{"formula": "B19 MoPt", "case": "ε_[100] = +0.5%, uniaxial", "xc": "DFT (r2SCAN)", "volume [Å^3/atom]": 15}
{"formula": "SiCl4", "sg": "I-43m", "case": "at 1.5 GPa", "xc": "rVV10", "volume [Å^3/atom]": 28}
{"formula": "zinc gallate spinel", "case": "ε_[001] = +1.6%, uniaxial", "xc": "PET-OMAD-S (machine-learned potential)", "volume [Å^3/atom]": 10}
{"formula": "TaW7", "sg": "P4/mmm", "case": "+2% biaxial strain in the (100) plane", "xc": "PET-MAD-S 1.6 (machine-learned potential)", "volume [Å^3/atom]": 17}